Interstitial H in trigonal Se (P3121) (in the growth that favours it most) was studied in r2SCAN+rVV10 with HSE06 band edges, where its formation energy (charge +1, Fermi level at VBM) equals 1.00 eV, its formation energy (charge 0, Fermi level at VBM) equals 1.67 eV and its formation energy (charge -1, Fermi level at VBM) equals 2.44 eV.

Within DD-RSH-CAM, N on S's site in Hf2N2S (P-3m1) is found to have a transition level ε(0/1-) measured from the VBM of 0.01 eV and a transition level ε(0/1-) measured down from the CBM of 1.88 eV.

a MnPt5(010) slab (C2/m) (terminated by MnPt over 2 Pt) was studied in r2SCAN, where its vacuum work function equals 4.4 eV.

Within r2SCAN, a Zr5CuBi3(10-10) slab (P6_3/mcm) (terminated by Bi over Zr) is found to have a surface energy per unit area of 1.0 J/m2.

Ba-site Tb (TbBa) in Ba2HfSe2S2 (I4/mmm) was studied in r2SCAN+rVV10 with HSE06 band edges (remark: 4f levels left out), where its transition level ε(1+/0) measured from the VBM equals 1.40 eV and its transition level ε(1+/0) measured down from the CBM equals 0.01 eV.

A random alloy of YGe0.5Ga0.5 (Cmcm) was studied in r2SCAN, where its volume per atom equals 23 Å³ per atom.

A self-trapped electron in AgCu2PS4 (I-42m) was studied in r2SCAN (remark: no self-trapped carrier was found), where its self-trapping energy equals 0.00 eV.

F on O's site in Ag6Mo10O33 (P-1) (site 2i at 0.11 0.67 0.02, in equilibrium with the phases into which the crystal would decompose) was studied in r2SCAN with HSE06 band edges (remark: further charges may be stable), where its formation energy (charge +1, Fermi level at VBM) equals -1.05 eV, its formation energy (charge 0, Fermi level at VBM) equals 1.41 eV and its formation energy (charge -1, Fermi level at VBM) equals 4.66 eV.

Within HSE06, the Ti–F complex (TiMg–FO) in MgO (Fm-3m) is found to have an association energy for Fermi level at the valence band maximum (energy cost of separating the pair) of -1.21 eV, an association energy for Fermi level in the middle of the gap (energy cost of separating the pair) of -0.69 eV, an association energy for Fermi level at the conduction band minimum (energy cost of separating the pair) of 0.32 eV and an association energy for neutral defects (energy cost of separating the pair) of 0.32 eV.

A native Se interstitial (Se_i) in CdSc2Se4 (Fd-3m) was studied in r2SCAN+rVV10 with HSE06 band edges, where its emission FWHM at room temperature for electron capture in charge state +1 equals 0.27 eV.

Mg-site Cr (Cr_Mg) in brannerite-type MgV2O6 was studied in r2SCAN with HSE06 band edges (remark: further charges may be stable), where its no. of unpaired e⁻ (charge +4) equals 0.00, its no. of unpaired e⁻ (charge +1) equals 3 and its no. of unpaired e⁻ (charge 0) equals 4.

Within HSE06, the H interstitial (H_i) in Mg2Cd3TeS4 (I-4m2) is found to have a transition level ε(1+/1-) measured from the VBM of 1.23 eV and a transition level ε(1+/1-) measured down from the CBM of 0.54 eV.

Sn vacancy in Ba2TiSnO6 (Fm-3m) (in the growth that favours it most) was studied in r2SCAN with HSE06 band edges, where its formation energy with the Fermi level at midgap equals 0.92 eV.

Within HSE06, a native Ti interstitial (Ti_i) in LiNbO3-type ZnTiO3 (R3c) is found to have a transition level ε(4+/3+) measured from the VBM of 2.86 eV, a transition level ε(4+/3+) measured down from the CBM of 1.71 eV, a transition level ε(3+/2+) measured from the VBM of 3.35 eV and a transition level ε(3+/2+) measured down from the CBM of 1.22 eV.

a V3S4(100) slab (C2/m) (terminated by a half layer of V over S) was studied in r2SCAN, where its vacuum work function equals 3.3 eV.

The (331) surface of ThO2 (Fm-3m) (ending in O over Th, from the bulk band edges) was studied in HSE06, where its VBM depth below vacuum equals 6.2 eV.